N-doped 2H-MoTe2 (P63/mmc) with 1.56% of Te sites substituted (4.1×10²⁰ cm⁻³), bulk layered crystal, periodic array of neutral dopants, at the undoped r2SCAN+rVV10 lattice, no spin-orbit coupling by LAK on r²SCAN+rVV10 geometries (remark: not checked against measurements) → energy of the conduction valley at K relative to the band edge (undoped host) 0.172 eV, change on doping in the energy of the conduction valley at K relative to the band edge -0.085 eV, depth of the valence valley at K below the valence band edge (undoped host) 0.025 eV
2H-MoTe2 (P63/mmc) with Tc on 4.17% of the Mo sites (5.4×10²⁰ cm⁻³), bulk layered crystal, periodic array of neutral dopants, at the undoped r2SCAN+rVV10 lattice, site symmetry mm2, no spin-orbit coupling by TASK on r²SCAN+rVV10 geometries (remark: not checked against measurements; another form is close in energy, and other methods may prefer it) → energy of the conduction valley at K relative to the band edge (undoped host) 0.027 eV, change on doping in the energy of the conduction valley at K relative to the band edge 0.017 eV, depth of the valence valley at K below the valence band edge (undoped host) 0.040 eV, change on doping in the depth of the valence valley at K below the valence band edge -0.007 eV
hexagonal MoS2 (2H, P63/mmc) with 6.25% Cl occupancy of the S site (2.3×10²¹ Cl atoms/cm³), bulk layered crystal, periodic array of neutral dopants, at the undoped r2SCAN+rVV10 lattice, site symmetry 3m, no spin-orbit coupling by r²SCAN on r²SCAN+rVV10 geometries (remark: not checked against measurements; another form is close in energy, and other methods may prefer it; its carriers are neither clearly free nor bound) → energy of the conduction valley at K relative to the band edge (undoped host) 0.064 eV, change on doping in the energy of the conduction valley at K relative to the band edge 0.124 eV
Ru-doped 2H-MoS2 (P63/mmc) with 4.17% of Mo sites substituted (7.7×10²⁰ cm⁻³), bulk layered crystal, periodic array of neutral dopants, at the undoped r2SCAN+rVV10 lattice, site symmetry mm2, no spin-orbit coupling by r²SCAN on r²SCAN+rVV10 geometries (remark: not checked against measurements; another form is close in energy, and other methods may prefer it) → energy of the conduction valley at K relative to the band edge (undoped host) 0.065 eV, change on doping in the energy of the conduction valley at K relative to the band edge -0.024 eV